{"formula": "scandium trialuminide", "sg": "Pm-3m, no. 221", "case": "Mg_Sc at the (111) APB, with a shift of 1/2[1-10], relative to its site in the bulk", "xc": "PBEsol on rescaled r²SCAN geometries (VASP)", "remark": "not checked against measurements; the reference site may not be converged", "site energy (1.2 Å from the fault's middle, beside 11 Al and 1 Sc) [eV]": -0.485, "site energy (3.5 Å from the fault's middle, beside 12 Al) [eV]": -0.174}
{"formula": "indium zinc oxide (amorphous, 1 In per 5 Zn)", "case": "Zn atom (bonded to 4 O; 2.84 Å from the defect) at interstitial H (charge -1; as a hydroxyl; nearest metals Zn at 2.4 Å, Zn at 2.5 Å, Zn at 2.7 Å, Zn at 2.8 Å and Zn at 2.8 Å)", "xc": "HSE06 on r²SCAN geometries", "remark": "such values missed their lab check; a learned potential made the glass; it may ionize in a larger cell; metals trap two of the electrons, and in HSE06 such forms are almost never as stable as charge +1", "quadrupole coupling C_Q of ⁶⁷Zn [MHz]": 15.7}
{"formula": "polar o-ZrO2 with 12.5% of the cations replaced by Ti", "case": "(001) film at 0% biaxial strain, one quasi-random Zr28Ti4O64 cell, uniform polarization reversal with the polar and spacer layers swapping roles", "xc": "HSE06 on r²SCAN+rVV10 geometries", "calculated band gap (at the transition state) [eV]": 4.8}
{"formula": "m-ZrO2(001) with a bridging OH density of 7.5 nm⁻²", "case": "etch step *Zr + *OH + HF(g) + H2O(g) → *Zr-F + H2O(g) + H2O(g) (HF turning OH into H2O, with H2O as the proton's relay), 1.07 nm² cell", "xc": "RPBE//r²SCAN+rVV10", "remark": "not checked against measurements; the barrier may be largely the molecule's release from another site", "activation barrier (from the adsorbed state) [eV]": 0.41, "transition-state energy (relative to the separated reactants) [eV]": -0.10, "reverse barrier (from the adsorbed products) [eV]": 0.25}